First-principles data

Formula & Space group & Case & Theory & Photon energy at which the absorption coefficient reaches 10 μm⁻¹ [eV] & Optical reflectivity at a wavelength of 589 nm [%] & Real part of the complex refractive index at 589 nm & Extinction coefficient at 589 nm & Real part of the complex refractive index at 193 nm & Extinction coefficient at 193 nm & observed \\
\hline
Ta2O5 & C2/m & +4.5% [001]/[010] shear strain & GGA-PBEsol & 3.737 & 13.01 & 2.128 & 0.000 & 1.917 & 1.258 & unstrained Ta2O5 (phase not stated): refractive index = 2.24 (single crystal, at 514.5 nm) \\